DFT results

PbZrS3 [Pnma, No. 62]; r²SCAN; average QTAIM charge of Pb 1.09 e; average QTAIM charge of Zr 2.21 e; average QTAIM charge of S -1.10 e
TiCoAl2 [Cmcm]; r²SCAN; 3d-projected local density of states at the Fermi level per eV per titanium atom 0.91; 3d-projected local density of states at the Fermi level per eV per cobalt atom 0.68; 3p-projected local density of states at the Fermi level per eV per aluminum atom 0.19
MnRhPdIn [I-4m2, No. 119]; r²SCAN; largest magnetic moment from the spin density integrated over an atomic sphere 4.12 μ_B
ordered USe0.5S1.5 [R-3m, No. 166]; r²SCAN+rVV10; μ_Se -0.09 μ_B; μ_S -0.08 μ_B
NbVO4 [C2221, No. 20]; r²SCAN+U; 4d orbital population per Nb atom (occupied states) 2.5; centroid of the occupied Nb 4d PDOS (E_VBM = 0) -6.21 eV; 3d orbital population per V atom (occupied states) 3.1; centroid of the occupied V 3d PDOS (E_VBM = 0) -2.56 eV; 2p orbital population per O atom (occupied states) 4.9; centroid of the occupied O 2p PDOS (E_VBM = 0) -4.72 eV
YIr2Ga5 [Immm, No. 71]; r²SCAN; DOS(E_F) 0.38 per eV per atom
CoPtGa2 [P4/mmm, No. 123]; r²SCAN; cell volume per atom 13.3 Å3/atom
EuOsRhSi2 [I-4m2]; r²SCAN; 5d orbital population per Eu atom (occupied states) 1.8; Eu 5d-band center vs. E_F (occupied states) -3.50 eV; 4f orbital population per Eu atom (occupied states) 6.7; Eu 4f-band center vs. E_F (occupied states) -0.42 eV; 5d orbital population per Os atom (occupied states) 7.2; Os 5d-band center vs. E_F (occupied states) -2.72 eV
YFe2B2 [I4/mmm, No. 139]; r²SCAN; absorptive part ε_2 of the interband dielectric function averaged from 800 to 2500 nm 28
Zr3Au2Al4 [C2/m]; r²SCAN; volume-normalized absorption cross section of a small nanosphere in water (400–700 nm) 15 μm²/μm³; volume-normalized absorption cross section of a small nanosphere in water (700–1350 nm) 5.0 μm²/μm³
C5H13KN2O9P2 [P-1, No. 2]; r²SCAN+rVV10 shifted to the HSE06 gap; zero-frequency electronic refractive index 1.61; ion-clamped dielectric constant 2.58; n(589 nm) 1.62; long-wavelength refractive-index anisotropy 0.099; optical anisotropy Δn (589 nm) 0.106; V_d 55
HgMn3O7 [R-3, No. 148]; r²SCAN+U; calculated bandgap 1.73 eV
Li2P3 [C2/m]; r²SCAN; electron DOS effective mass 0.60 m0; N_C (300 K) 1.2e+19 cm⁻³; energy separation to the next conduction band 0.87 eV; hole effective mass 1.3 m0; valence-band density-of-states effective mass 3.0 m0; VB effective density of states at 300 K 1.3e+20 cm⁻³
Sc2RhIrGa4 [Amm2, No. 38]; r²SCAN; average QTAIM charge of Sc 1.62 e; average QTAIM charge of Rh -1.37 e; average QTAIM charge of Ir -1.75 e; average QTAIM charge of Ga -0.03 e
Au7Zn2Ga2 [Imm2, No. 44]; r²SCAN; ε″ (interband, 3 eV) 7.6; ε″ (interband, 5 eV) 4.5
Sc5MgAg6 [Immm]; r²SCAN; shear modulus G 32.3 GPa; Young's modulus 86.0 GPa; Poisson's coefficient ν 0.33; density 6.31 g/cc; bulk modulus (K) 83.9 GPa; universal anisotropic index 1.2
Ca2ZnGe2 [C2/m, No. 12]; r²SCAN; 3d orbital population per Zn atom (occupied states) 10; Zn 3d-band center vs. E_F (occupied states) -8.02 eV; 4s orbital population per Ge atom (occupied states) 1.6; Ge 4s-band center vs. E_F (occupied states) -8.87 eV; 4p orbital population per Ge atom (occupied states) 3.9; Ge 4p-band center vs. E_F (occupied states) -2.79 eV
MoPd2Ge3 [Pmc21]; r²SCAN; 4d-projected local density of states at the Fermi level per eV per molybdenum atom 0.66; 4d-projected local density of states at the Fermi level per eV per palladium atom 0.18; 4s-projected local density of states at the Fermi level per eV per germanium atom 0.041; 4p-projected local density of states at the Fermi level per eV per germanium atom 0.18
BiGaSe3 [P21/m, No. 11]; r²SCAN+rVV10; Ga–Se nearest-neighbor distance 2.32 Å; Bi–Se nearest-neighbor distance 2.82 Å
C18H20Cd2N10O12 [P-1, No. 2]; r²SCAN+rVV10; average QTAIM charge of Cd 1.39 e; average QTAIM charge of C 0.93 e; average QTAIM charge of O -1.25 e; average QTAIM charge of N -1.12 e; average QTAIM charge of H 0.33 e
Y3CoSn3 [C2/m, No. 12]; r²SCAN; normalized volume derivative of the magnetic moment, (V/M)(dM/dV) 0.79; bulk modulus (K) 73.4 GPa
Tl2HfSnS5 [Cmc21]; r²SCAN+rVV10; calculated E_g^dir (with SOC) 0.93 eV
Ti12PtAl3 [P4/mmm, No. 123]; r²SCAN; bare plasma frequency ω_pl 1.86 eV; root-mean-square Fermi velocity 1.42 ×10⁵ m/s; ρλ 22.5 ×10⁻¹⁶ Ω m²; plasma frequency along the direction where it is lowest 1.60 eV; plasma frequency along the direction where it is highest 1.97 eV; resistivity scaling figure of merit ρλ for the best axis 19.7 ×10⁻¹⁶ Ω m²
C11H13N3O3 [P-1]; r²SCAN+SOC; energy separation of the spin-split valence bands 0.00 meV; k-linear spin-splitting coefficient of the valence band 0.00 eV Å; conduction-band spin splitting 0.00 meV; spin-splitting strength α in the conduction band 0.00 eV Å